First-principles data

r2SCAN+D3(BJ) gives ordered In₀.₅Ga₀.₅S₀.₅Se₀.₅ (R3m) an average electron effective mass of 0.18 m₀.
HSE06 gives ordered Rb₂.₅Na₀.₅CO₃F (Pm) an average electron effective mass of 0.60 m₀.
r2SCAN+D3(BJ)-ATM predicts that ordered Mg₀.₅Zn₀.₅Sc₂O₄ (R3m) has an average electron effective mass of 1.05 m₀.
PBEsol gives BrH₄INa₆ (C2/m) (remark: doubtful) an average electron effective mass of 0.53 m₀.
r2SCAN gives CdN₂Na₄ (R-3m) an average electron effective mass of 0.22 m₀.
HSE06 gives N₂SiSr (I-42d) an average electron effective mass of 0.96 m₀.
r2SCAN predicts that BaO₆Ta₂ (C2/m) has an average electron effective mass of 1.11 m₀.
r2SCAN predicts that Cd₃Ge₃S₂Se₂Te₂ (Cm) (remark: doubtful: the gap is so narrow that the bands may be inverted) has an average electron effective mass of 0.24 m₀.
r2SCAN predicts that Ag2CdGeS2Se2 (Fmm2) has an average electron effective mass of 0.10 m₀.
LAK gives Li₂SiTe₄Zn (I-42m) an average electron effective mass of 0.26 m₀.
HISS gives Ag₄LaTe₈Y₃ (P1) an average electron effective mass of 0.53 m₀.
rev-vdW-DF2 predicts that BaCu₂SeSiTe₃ (Cm) has an average electron effective mass of 0.12 m₀.
r2SCAN gives KSbTe₂ (C2/c) an average electron effective mass of 0.40 m₀.
r2SCAN predicts that ordered MgBiS₂I₀.₅Br₀.₅ (Cm) has an average electron effective mass of 0.42 m₀.
rSCAN predicts that ordered Cs₀.₂₅Rb₀.₂₅Li₀.₅Br₀.₅Cl₀.₅ (Amm2) has an average electron effective mass of 0.43 m₀.
r2SCAN+D3(BJ)-ATM predicts that SrZrAs2O8 (C2/m) (remark: doubtful) has an average electron effective mass of 1.00 m₀.